Calculated properties

| formula | system | theory | remark | result |
|---|---|---|---|---|
| gaseous TaF5 | name: tantalum pentafluoride | G0W0@ωB97X-D3(BJ)//ωB97X-D3(BJ) | not checked against measurements | IE of occupied level 7, numbered from the top with degenerate levels merged 37.0 eV; IE of occupied level 8, numbered from the top with degenerate levels merged 37.7 eV |
| gaseous RuO3 | name: ruthenium trioxide | G0W0@ωB97X-D3(BJ)//ωB97X-D3(BJ) | not checked against measurements | IE of occupied level 7, numbered from the top with degenerate levels merged 17.3 eV; IE of occupied level 8, numbered from the top with degenerate levels merged 30.1 eV |
| gaseous SnH(NMe2)2 | name: bis(dimethylamido)hydridotin | G0W0@ωB97X-D3(BJ)//ωB97X-D3(BJ) | not checked against measurements | IE of occupied level 7, numbered from the top with degenerate levels merged 11.2 eV; IE of occupied level 8, numbered from the top with degenerate levels merged 11.4 eV; IE of occupied level 9, numbered from the top with degenerate levels merged 13.0 eV; IE of occupied level 10, numbered from the top with degenerate levels merged 13.7 eV; IE of occupied level 11, numbered from the top with degenerate levels merged 13.8 eV; IE of occupied level 12, numbered from the top with degenerate levels merged 14.1 eV |
| gaseous NbI3 | name: niobium triiodide | G0W0@ωB97X-D3(BJ)//ωB97X-D3(BJ) | not checked against measurements | IE of occupied level 7, numbered from the top with degenerate levels merged 10.7 eV; IE of occupied level 8, numbered from the top with degenerate levels merged 11.2 eV; IE of occupied level 9, numbered from the top with degenerate levels merged 11.4 eV; IE of occupied level 10, numbered from the top with degenerate levels merged 12.0 eV; IE of occupied level 11, numbered from the top with degenerate levels merged 12.1 eV; IE of occupied level 12, numbered from the top with degenerate levels merged 20.8 eV |
| gaseous TaO2I | name: iododioxotantalum | G0W0@ωB97X-D3(BJ)//ωB97X-D3(BJ) | not checked against measurements | IE of occupied level 7, numbered from the top with degenerate levels merged 12.8 eV; IE of occupied level 8, numbered from the top with degenerate levels merged 13.1 eV; IE of occupied level 9, numbered from the top with degenerate levels merged 13.5 eV; IE of occupied level 10, numbered from the top with degenerate levels merged 21.3 eV; IE of occupied level 11, numbered from the top with degenerate levels merged 27.6 eV |
| gaseous NiCl2(NH3) | name: amminedichloronickel | G0W0@ωB97X-D3(BJ)//ωB97X-D3(BJ) | not checked against measurements | IE of occupied level 7, numbered from the top with degenerate levels merged 11.3 eV; IE of occupied level 8, numbered from the top with degenerate levels merged 11.4 eV; IE of occupied level 9, numbered from the top with degenerate levels merged 11.6 eV; IE of occupied level 10, numbered from the top with degenerate levels merged 11.7 eV; IE of occupied level 11, numbered from the top with degenerate levels merged 11.9 eV; IE of occupied level 12, numbered from the top with degenerate levels merged 11.9 eV |
| gaseous CuCp(NMe3) | name: (cyclopentadienyl)(trimethylamine)copper | G0W0@ωB97X-D3(BJ)//ωB97X-D3(BJ) | not checked against measurements | IE of occupied level 7, numbered from the top with degenerate levels merged 12.4 eV; IE of occupied level 8, numbered from the top with degenerate levels merged 12.7 eV; IE of occupied level 9, numbered from the top with degenerate levels merged 13.8 eV; IE of occupied level 10, numbered from the top with degenerate levels merged 14.1 eV; IE of occupied level 11, numbered from the top with degenerate levels merged 14.9 eV; IE of occupied level 12, numbered from the top with degenerate levels merged 16.4 eV |
| gaseous 4-ClC6H4NH2 | name: 4-chloroaniline | G0W0@ωB97X-D3(BJ)//ωB97X-D3(BJ) | - | IE of occupied level 7, numbered from the top with degenerate levels merged 13.1 eV; IE of occupied level 8, numbered from the top with degenerate levels merged 13.6 eV; IE of occupied level 9, numbered from the top with degenerate levels merged 14.7 eV; IE of occupied level 10, numbered from the top with degenerate levels merged 15.0 eV; IE of occupied level 11, numbered from the top with degenerate levels merged 15.1 eV; IE of occupied level 12, numbered from the top with degenerate levels merged 16.1 eV |